DFT results

crystal & space group & system & functional & remark & result \\
\hline
IrHfGe & Pnma & (1 0 0) surface plane, 12.9 Å film & HSE06 & - & density of states within about 0.2 eV of the Fermi level 0.242 states/eV per atom \\
Ta2W3Mo4 & P-3m1 & (11-20) surface, 8.9 Å film & HSE06 & - & density of states within about 0.2 eV of the Fermi level 0.548 states/eV per atom \\
GaAg2PdY4 & R-3m & (10-10) surface plane, 4.3 Å film & HISS & - & density of states within about 0.2 eV of the Fermi level 0.786 states/eV per atom \\
DyAgSn & P63mc & (10-10) surface, 4.1 Å film & LDA+U & doubtful & density of states within about 0.2 eV of the Fermi level 1.533 states/eV per atom \\
CaSn2 & - & (10-10) film, about 12 Å thick, with Pb for the outermost Sn & r2SCAN & - & density of states within about 0.2 eV of the Fermi level 0.353 states/eV per atom \\
MgAuZn2 & I-4m2 & (100) surface, 6.1 Å film & PBEsol & doubtful & density of states within about 0.2 eV of the Fermi level 0.420 states/eV per atom \\
Cu2AgSr & R3m & - & PBEsol & - & density of states within about 0.2 eV of the Fermi level 0.390 states/eV per atom; mean Fermi velocity 6.776 10⁵ m/s \\
Al2NiRu2 & I4mm & (1 1 0) surface plane, 8.3 Å film & HSE06 & - & density of states within about 0.2 eV of the Fermi level 0.446 states/eV per atom \\
Zr3HfSb2P2 & P3m1 & (11-20) surface plane, 5.7 Å film & PBEsol & - & density of states within about 0.2 eV of the Fermi level 0.312 states/eV per atom \\
Rh2Mo & Pnma & (1 0 0) surface plane, 7.1 Å film & BEEF-vdW & - & density of states within about 0.2 eV of the Fermi level 1.202 states/eV per atom \\
MgPt5Ag2 & I4/mmm & - & r2SCAN+SOC & - & density of states within about 0.2 eV of the Fermi level 0.725 states/eV per atom \\
Zn2Ag4Ca & I4/mmm & (1 0 0) surface plane, 10.4 Å film & HISS & doubtful & density of states within about 0.2 eV of the Fermi level 0.364 states/eV per atom \\
VNa3Br6 & C2 & (1 0 0) surface plane, 13.4 Å film & PBEsol & - & density of states within about 0.2 eV of the Fermi level 0.731 states/eV per atom; spin polarisation near the Fermi level 100 %; largest spin moment on one atom 2.040 μB \\
VTiC & I-42d & (1 1 0) surface plane, 7.3 Å film & r2SCAN & doubtful: the cells may be in different spin or electronic states, so their differences needn't come from the stated change & density of states within about 0.2 eV of the Fermi level 0.649 states/eV per atom \\
AlZnNi4Hf2 & P-3m1 & (10-10) surface plane, 10.5 Å film & HSE03 & - & density of states within about 0.2 eV of the Fermi level 0.443 states/eV per atom \\
PtSeTe & P2_1/m & (0 1 0) surface plane, 9.8 Å film & r2SCAN & doubtful & density of states within about 0.2 eV of the Fermi level 0.364 states/eV per atom \\
CoFe7 & P-6m2 & (11-20) surface plane, 3.6 Å film & r2SCAN & doubtful: the cells may differ in a second way, such as a distortion that only some of them made, so their differences needn't come from the stated change & density of states within about 0.2 eV of the Fermi level 0.811 states/eV per atom; spin polarisation near the Fermi level -46.11 %; largest spin moment on one atom 3.215 μB \\
In2Nb5 & C2/m & (0 0 1) surface plane, 14.7 Å film & HSE06 & - & density of states within about 0.2 eV of the Fermi level 0.697 states/eV per atom \\
AgSb3 & R-3m & - & rMS-RPBEl & - & density of states within about 0.2 eV of the Fermi level 0.498 states/eV per atom; mean Fermi velocity 10.19 10⁵ m/s \\
MoW3C4 & Imm2 & (1 0 0) surface plane, 7.2 Å film & WC & doubtful & density of states within about 0.2 eV of the Fermi level 0.370 states/eV per atom \\
NbW4 & C2/m & (110) surface, 12.7 Å film & r2SCAN+SOC & - & density of states within about 0.2 eV of the Fermi level 0.599 states/eV per atom \\
AlNi2Pt6 & - & (001)-oriented slab, about 8 Å thick (on the ordered crystal's own axes) & PBEsol & - & density of states within about 0.2 eV of the Fermi level 1.347 states/eV per atom; largest spin moment on one atom 0.000 μB \\
ZnPd2Fe & - & (110)-oriented slab, about 8 Å thick & TM & - & density of states within about 0.2 eV of the Fermi level 0.577 states/eV per atom; spin polarisation near the Fermi level -56.70 %; largest spin moment on one atom 3.166 μB \\
SnIn3 & Pm-3m & - & HSE06 & doubtful & density of states within about 0.2 eV of the Fermi level 0.358 states/eV per atom; mean Fermi velocity 12.87 10⁵ m/s \\